Computed values

[r²SCAN] MgCd4S5 in I-4m2: atomic volume = 24.8 Å³ per atom